DFT results

DFT-PBE run on ZrTi2Nb2N5 [R3m] finished: E_form = -1.43 eV/atom
DFT-r2SCAN run on Sr2HfPbO6 [Fm-3m] finished: E_form = -2.72 eV/atom
DFT-r2SCAN run on In3Cu5O4 [C2] (remark: doubtful: it includes the strain energy of another functional's geometry) finished: E_form = -0.52 eV/atom
PET-OMat-S (machine-learned potential) run on Cr3MnTe4 [P2/m] finished: E_form = -0.07 eV/atom